DFT results

LAK on r2SCAN geometries gives a Zn atom (bonded to 4 O; to 5 O without the defect; 3.00 Å from the defect) at an O vacancy holding one H (charge -1; as H on metal; the missing O was bonded to 1 In, 1 Ga and 1 Zn; nearest metals Ga at 1.8 Å, Zn at 2.0 Å, In at 2.5 Å, Zn at 3.0 Å and Zn at 3.3 Å) in amorphous In-Ga-Zn-O (In:Ga:Zn = 2:1:2) (remark: such values missed their lab check; a learned potential made the glass; it may ionize in a larger cell; metals trap two of the electrons, and in HSE06 such forms are almost never as stable as charge +1; includes a lasting rearrangement of the glass; the sign means little, as η is near 1) a ⁶⁷Zn quadrupolar coupling constant C_Q of -29.8 MHz.
r2SCAN ΔSCF on r2SCAN+rVV10 geometries gives a Cl atom (bonded to Ti of the surface) of reacted ClF3 (split into Cl (on Ti), 2 × F (on Ti) and HF (with H from the slab, with no bond to the surface)) on fully oxygen-covered TiN(111), with the O adatoms extending the N sublattice and a third of them carrying H (coverage 1.08 per nm²) (remark: its lab check passed, but had no case like this; an idealized termination; other products may be lower) a Cl 2p3/2 binding energy (referenced to the Fermi level, calibrated to one measured line) of 197.81 eV.
r2SCAN gives vanadium (V, which isn't a vacancy) on La's site in hexagonal La2O3 (P-3m1) (in its lowest form at each charge) (remark: not checked against measurements) a relaxation volume ΔV_rel of the +2 charge state, Fermi energy at the valence band edge of 5.0 Å^3, a V_rel (q = +2, EF = CBM) of 5.6 Å^3, a change in formation energy per unit tensile biaxial strain in the (001) plane for charge state +2 with the Fermi level at the valence band maximum of 226 meV/% and a slope of defect formation energy vs. tensile strain, uniaxial stress along [100], charge +2, Fermi level at the valence band edge of 43 meV/%.
CCSD(T)//ωB97X-D3(BJ) gives the gas-phase dissociative electron attachment e⁻ + NHEt → NEt + H⁻ (parent molecule: ethylaminyl radical) (remark: not checked against measurements) a 0 K thermochemical threshold energy of 2.91 eV.
harmonic transition-state theory on rev-vdW-DF2 gives the reaction Al(hfac)(CH3)* → Al(hfac)* + CH3* on Al-terminated θ-CuAl2(001) (hfac: hexafluoroacetylacetonate) (remark: this method missed its lab check on barriers) a 200 °C forward rate constant, log10(k/s⁻¹) of -3.7, a 300 °C forward rate constant, log10(k/s⁻¹) of -0.8, a 400 °C forward rate constant, log10(k/s⁻¹) of 1.2 and a log10 of the site-normalized backward rate constant in s⁻¹ at unit coverages, 300 °C of 6.8.
r2SCAN-D4//ωB97X-D3(BJ) gives the gas-phase dissociative ionization e⁻ + SiH3(OCH2CF3) → SiH2(OCH2CF3)⁺ (rearranged) + H + 2 e⁻ (remark: not checked against measurements) a 0 K thermochemical threshold energy of 10.26 eV.
HISS predicts that Be on C's site in C (Fd-3m) (net spin 2 μB at charge 0 and 1 μB at charge -1) (remark: the spin is unsure; such values missed their lab check) has a vertical PL energy, conduction band electron captured by the defect at q = 0 of 4.37 eV, an optical ionization energy (vertical) for electron detrapping from charge -1 of 5.09 eV, a vertical emission energy for recombination of a valence band hole with the defect in charge state -1 of 0.93 eV and a vertical excitation energy from the VBM to the defect level, initial charge state 0 of 1.65 eV.
HSE06 gives a vacancy of S beside a vacancy of S across the layer in free-standing monolayer GeS (puckered) (remark: an unsure charge correction; such values missed their lab check) an E(1−/2−) - E_VBM of 2.34 eV, an E_CBM - E(1−/2−) of 0.12 eV and a charge-state transition energy E(-1/-2) on the absolute vacuum scale of -3.25 eV.
rev-vdW-DF2 gives the reaction N2H4* → NH2NH* + H* on Mo(110) precovered with 2.3 (Cp) per nm² (1.75 nm² cell) (remark: the barrier may be too high, as the path starts above the reactants' lowest state) a r(N···H) of the scissile bond in the transition structure of 1.27 Å, an absolute value of the transition-state imaginary frequency, frozen slab of 1047 1/cm, a Bader charge on the adsorbate in the transition state (net) of -0.31 e and a ZPE correction to Ea,fwd of -0.16 eV.
ωB97M-V//ωB97X-D3(BJ) gives the reaction C6F14(g) → CF3CF2CF2CF2CF2CF2(g) + F(g) (parent molecule: perfluorohexane) (remark: not checked against measurements) a bond dissociation energy at 0 K of 5.31 eV.
r2SCAN on r2SCAN+rVV10 geometries gives a surface Ru atom (bonded to 6 Al and 4 Ru, and to 2 O and Ru of the adsorbate; 0.1 Å above the adsorbate-free surface's top heavy atom; one of 2 alike) beside intact adsorbed RuO4 on bare RuAl(110) (coverage 1.00 per nm²) (remark: partly dissociated, with a bond stretched by over 18%; at best metastable, as a reacted form is lower) a Ru Bader charge (ground state) of -0.77 e and a QTAIM charge of Ru in the presence of the core hole, including the hole's charge of -0.80 e.
r2SCAN ΔSCF on r2SCAN+rVV10 geometries predicts that a surface Si atom (bonded to 4 Ni and Si, and to C of the adsorbate; 0.2 Å above the adsorbate-free surface's top heavy atom; one of 2 alike) beside intact adsorbed NiCp2 on bare NiSi(010), in the setting Pnma, whose b is the shortest axis (coverage 0.89 per nm²) (remark: its lab check passed, but had no case like this; the thin slab distorts; the surface is metastable, as it has a lower form; partly dissociated, with a bond stretched by over 18%) has a Si 2p3/2 binding energy (referenced to the Fermi level, calibrated to one measured line) of 99.24 eV, an EB(Si 2p3/2) − EB(substrate Si 2p3/2) of -0.33 eV, a Si 2p3/2 BE shift from the substrate line (initial-state part only) of -0.40 eV and a relaxation contribution to the Si 2p3/2 chemical shift with respect to the substrate peak of 0.07 eV.
RPBE//rev-vdW-DF2 gives CH3(ads) → CH2(ads) + H(ads) on the Ru(10-15) surface an ETS − EIS, with the adsorbed reactant as initial state of 0.63 eV.
r2SCAN+rVV10 gives the etch step *ZnF + HF(g) → *ZnF-F + H (on 1 O) (HF splitting its H-F bond; once the site has reacted with 1 HF) on pristine amorphous InGaZnO4 (at a site with one Zn that starts bonded to F at 1.96, O at 1.96, O at 1.98 and O at 2.04 Å, 1.16 nm² cell) (remark: one patch of a glass that a learned potential made; the reference surface relaxed to a lower form) a calculated initial thin-slab band gap including surface states of 1.70 eV and a calculated E_gap (thin slab, incl. surface states, products adsorbed) of 1.52 eV.
transition-state theory on rev-vdW-DF2//r2SCAN+rVV10 gives the reaction N-H* + MoO2Cl2 → N-MoO2Cl* + HCl at a full inhibitor layer of 1,2,4-triazole (bound by triazole + NH2* → C2H2N3* + NH3; 3.4 per nm²), less one molecule per cell, on amorphous Si3N4 with 4.3 NH2 and 4.3 NH per nm² (1.16 nm² cell, gas at 10 Pa) (remark: not checked against measurements; its edge-sharing tetrahedra may be unusually reactive; one patch of a glass that a learned potential made; the slab has a lower form; with estimated vibrations) an Ea(from adsorbed state, 400 °C) in the Arrhenius rate law of 1.65 eV, a log10[k(400 °C)/s⁻¹] for the adsorbed precursor state reacting of 0.9, a common logarithm of the rate coefficient for the reverse process (per second) at 400 °C of 11.9 and a log10 γ (γ = reaction probability per collision) at 400 °C of -7.9.
r2SCAN+rVV10 gives a free-standing ZrO2 slab (parent phase: monoclinic P21/c, orientation: (-101), cation layers: 8) (with 2 × (O replaced by 2 F) on each face per 35 Å² cell) (remark: not checked against measurements) an effective coordination number (ECN) in cation layer 1 from the surface, top and bottom averaged of 5.9, an effective coordination number (ECN) in cation layer 2 from the surface, top and bottom averaged of 7.1, an effective coordination number (ECN) in cation layer 3 from the surface, top and bottom averaged of 6.7 and an effective coordination number (ECN) in cation layer 4 from the surface, top and bottom averaged of 6.8.
PBE0-D3(BJ)//ωB97X-D3(BJ) predicts that the gas-phase dissociative ionization e⁻ + Ni(CO)2(CNMe) → Ni(CO)(CNMe) + CO⁺ + 2 e⁻ (CNMe: methyl isocyanide) (remark: not checked against measurements) has a 0 K thermochemical threshold energy of 15.41 eV.
scalar-relativistic PBE0 predicts that an isolated pair of neutral Sb and Ta atoms (lowest electronic state found, head-on collision, by centre-of-mass energy) (remark: not checked against measurements; lacks spin-orbit coupling, which matters here) has a minimum internuclear distance at a collision energy of 1 eV of 2.004 Å, a minimum internuclear distance at a collision energy of 3 eV of 1.928 Å, a minimum internuclear distance at a collision energy of 10 eV of 1.767 Å, a minimum internuclear distance at a collision energy of 30 eV of 1.539 Å and a minimum internuclear distance at a collision energy of 100 eV of 1.250 Å.
ωB97M-V/SMD//B3LYP-D4 predicts that the aqueous cleavage of the Si-O bond of Si(OH)-O at a corner of the cage Si4O6, whose other corners bear H (a cluster model of SiO2) by F⁻ (3 further explicit waters, etchant at 1 mol/L, associative path) (remark: this method missed its lab check) has an electronic energy of the reactant complex relative to the isolated reactants of -58.4 kJ mol⁻¹, an electronic energy ΔE of the first TS (formation of the silicon-fluorine bond) with the isolated reactants as zero of -41.7 kJ mol⁻¹, an electronic energy change on forming the intermediate adduct from the isolated reactants of -81.1 kJ mol⁻¹, an electronic energy of TS2 (Si-O bond cleavage) relative to the separated reactants of -69.4 kJ mol⁻¹ and a relative electronic energy of the product complex (separated reactants set to zero) of -136.1 kJ mol⁻¹.
B3LYP-D4/C-PCM with no outer waters predicts that [Co(NH3)3(H2O)3]²⁺ in aqueous solution (octahedral, quartet) has a shortest bond length from Co to ammonia of 2.138 Å, a longest bond length from Co to ammonia of 2.152 Å, a length of the shortest Co–OH₂ bond of 2.178 Å and a maximum Co–O(water) bond length of 2.198 Å.
r2SCAN-D4//PBE0-D3(BJ) predicts that the gas-phase reaction Al(NMe2)3 + H2O → Al(NMe2)2(OH) + HNMe2 (remark: not checked against measurements; the saddle lies below the separated products; the reactants first form a complex; the barrier from the reactants' complex may be much higher) has a ΔH^‡ at 298 K for one step, referenced to isolated reactants of -59.4 kJ mol⁻¹.
LAK on r2SCAN geometries gives a Ga atom (neighbours O at 1.82, 1.84 and 1.85 Å; nearest metal Zn at 3.04 Å; 1.84 Å from the defect) with the most spin in its sphere at an O vacancy (charge +1; the missing O was bonded to 3 Ga; nearest metals Ga at 1.8 Å, Ga at 2.0 Å, Ga at 2.2 Å, Zn at 2.9 Å and Ga at 2.9 Å) in amorphous In-Ga-Zn-O (In:Ga:Zn = 1:4:1) (remark: a learned potential made the glass; it may ionize in a larger cell; this form is never the stable one in HSE06) a s-orbital spin population in the atom's PAW sphere of 0.107 electrons, a p-orbital spin population in the atom's PAW sphere of 0.093 electrons and a local d spin magnetization in the PAW sphere of 0.005 electrons.
HSE06-D3(BJ)//r2SCAN+rVV10 predicts that the reaction O-H* + MoCl5 → O-MoCl4* + HCl on amorphous HfO2 with 6.7 OH/nm² (1.19 nm² cell) (remark: r2SCAN+rVV10 missed its lab check on barriers; one patch of a glass that a learned potential made; the saddle may be that of another motion) has a transition-state energy relative to the separated reactants of -2.36 eV.
scalar-relativistic ωB97M-V gives the Li + Hf system (two neutral atoms in free space) (lowest electronic state found, spin-unrestricted) (remark: unlike r2SCAN's) a difference between the numbers of majority- and minority-spin electrons at 0.3 Å of 3, a difference between the numbers of majority- and minority-spin electrons at 0.45 Å of 1 and a difference between the numbers of majority- and minority-spin electrons at 1.8 Å of 1.
optB88-vdW//rev-vdW-DF2 gives the reaction AlH2(acac)* → AlH(acac)* + H* on Al/Sc-terminated Al3Sc(111) (acac: acetylacetonate) (remark: the same calculation in rev-vdW-DF2 missed its lab check) an ETS − EIS, with the adsorbed reactant as initial state of 0.30 eV and a transition-state energy referenced to the vapor-phase reactant of -1.54 eV.
harmonic transition-state theory on RPBE//rev-vdW-DF2 gives NiI2(ads) → NiI(ads) + I(ads) on NiAl(110) with mixed Al/Ni termination a 200 °C forward rate constant, log10(k/s⁻¹) of 7.6, a 300 °C forward rate constant, log10(k/s⁻¹) of 8.5, a 400 °C forward rate constant, log10(k/s⁻¹) of 9.1 and a log10 of the site-normalized backward rate constant in s⁻¹ at unit coverages, 300 °C of 10.7.
r2SCAN+rVV10 gives a 3-atom Ir cluster on hydroxylated α-Al2O3(0001), with 15.3 bridging OH per nm² (lowest flat-lying form) (remark: the flat form isn't level) a shortest intracluster Ir–Ir distance of 2.25 Å, a shortest bond length to surface O of 2.12 Å, a net Bader charge of the cluster of -0.13 e, a sum of the Hirshfeld spin moments of the cluster atoms of 3.0 μ_B and a cluster adhesion energy referenced to the unrelaxed gas-phase cluster in its supported shape (positive means bound) of 2.48 eV.
RPBE//rev-vdW-DF2 predicts that CH3CNHC(ads) → CH3CNC(ads) + H(ads) on the Rh(111) surface (remark: not checked against measurements) has a ΔEr (each adsorbed species calculated separately) of 0.12 eV.
r2SCAN+rVV10 gives polar orthorhombic (Pca21) HfO2 with Ta on 12.5% of the cation sites and N on 6.25% of the anion sites (stress-free, one quasi-random Hf28Ta4O60N4 cell, lowest unconstrained path found for polarization reversal in 32 formula units) a volume per cation site (TS) of 32.65 Å^3 and a calculated energy gap (at the transition state) of 3.51 eV.
PBEsol (partly with r2SCAN force constants) + T-matrix and Boltzmann transport gives Zn on Al's site in wurtzite AlN (P63mc) (charge -1, no free-carrier scattering, 1e20 defects/cm³, averaged over directions) (remark: the same calculation in r2SCAN missed its lab check on dopants that give free carriers; the defect's scattering is probably a little low) a κph at 300 K for a 20 nm phonon-boundary scattering length of 28.2 W m-1 K-1, a κph at 300 K for a 100 nm phonon-boundary scattering length of 58.3 W m-1 K-1 and a κph at 300 K for a 1000 nm phonon-boundary scattering length of 96.8 W m-1 K-1.
transition-state theory on RPBE//r2SCAN+rVV10 predicts that the etch step *NbOF + *F → NbOF2(g) (the Nb is an adatom, and takes F from the terrace) on Nb(110) with a terrace F coverage of 0.8 nm⁻² (1.23 nm² cell) (remark: not checked against measurements; a higher saddle may lie on the way; the products lie above the transition state) has a lg(k/s⁻¹) for passage over the barrier at 25 °C of 2.5, a lg(k/s⁻¹) for passage over the barrier at 250 °C of 7.0 and a lg(k/s⁻¹) for passage over the barrier at 600 °C of 9.4.
RPBE//rev-vdW-DF2 gives H atom transfer from adsorbed CH3CHC to the Si-terminated TaSi2(10-12) surface, leaving CH2CHC* an ETS − EIS, with the adsorbed reactant as initial state of 0.99 eV.